Simulation summary

TiN(111), with a full layer of O in the places of the next N, and H on one O in three, carrying the product of O-H* + RuCpEt(CO)2 → O-RuEt(CO)2* + CpH, H2 adsorbed, supercell area of 0.93 nm² by r2SCAN+rVV10 (remark: not checked against measurements; the precursor's own reaction is doubtful) → ΔE_ads for the molecularly adsorbed state (negative = stable) -0.11 eV
a-HfO₂ with an OH site density of 6.7 sites/nm², tetraisopropoxohafnium adsorbed on a full inhibitor layer of (dimethylamino)trimethylsilane (bound by SiMe3(NMe2) + H* → SiC3H9* + C2H7N; 2.5 per nm²), supercell area of 1.19 nm² by r2SCAN+rVV10 (remark: not checked against measurements; crowded by its periodic images; one patch of a glass that a learned potential made) → ΔE_ads for the molecularly adsorbed state (negative = stable) -1.06 eV
a-SiO₂ with an OH site density of 4.1 sites/nm², MoCl5 adsorbed on a full inhibitor layer of benzoic acid (bound by PhCOOH + OH* → C7H5O2* + H2O; 3.4 per nm²), supercell area of 1.45 nm² by optB88-vdW//r2SCAN+rVV10 (remark: not checked against measurements; one patch of a glass that a learned potential made; the slab has a lower form) → ΔE_ads for the molecularly adsorbed state (negative = stable) -0.88 eV
clean W(110), MoCl5 adsorbed on a full inhibitor layer of acetone (bound by acetone → C3H5O* + ½ H2; 4.7 per nm²), less one molecule per cell,, supercell area of 1.48 nm² by rev-vdW-DF2//r2SCAN+rVV10 (remark: not checked against measurements; the inhibitors move aside, over an unknown barrier) → ΔE_ads for the molecularly adsorbed state (negative = stable) -2.56 eV